- (001) Hf2Au3 surface (#139): r2SCAN+rVV10 workfunction 5.06 eV
- (01-13) Pd5Zn2In2 surface (#164): r²SCAN workfunction 4.58 eV
- (110) Rh3In3Ge4 surface (#229): r²SCAN workfunction 4.19 eV
- (100) K2Ag surface (#140): r²SCAN workfunction 2.12 eV
- (101) Hf2Mo2C3 surface (#12): r²SCAN workfunction 3.80 eV
- (010) Sc3AsSe2 surface (#71): r²SCAN workfunction 3.11 eV
- (001) Li4CaLaInTe2 surface (#129): r²SCAN workfunction 2.85 eV
- (0001) LaPdAs surface (#194): r²SCAN workfunction 2.02 eV